DFT results

Nb3WMo3 (Fmm2) (-2.25% uniaxial strain along [010], other dimensions held) was studied in DFT-r2SCAN, where its average nearest-neighbor distance equals 2.724 Å, its min. Nb–1NN distance equals 2.737 Å and its maximum first-shell bond length around niobium equals 3.287 Å.
Within DFT-PBEsol, NpRh2Ge2 (I4/mmm) (+4.5% uniaxial strain along [001], other dimensions held) is found to have an average nearest-neighbor distance of 2.595 Å, a min. Rh–1NN distance of 2.455 Å and a maximum first-shell bond length around rhodium of 2.455 Å.